Calculated properties

Formula & Case & Functional & Remark & Zn 2p3/2 core-level binding energy (CLBE, from the surface's pre-adsorption vacuum level, aligned to one measured peak) [eV] \\
\hline
bare wurtzite ZnO(10-10) & Zn atom (in C2H5Zn; bonded to C, and to O of the surface) of the adsorbed product of the step ZnEt2 → ZnEt* + Et*, coverage 0.75 per nm² & PBEsol ΔSCF on r2SCAN+rVV10 geometries & its lab check passed, but had no case like this; its calibration, in a metal, may not carry over; the product may have lower forms & 1027.48 \\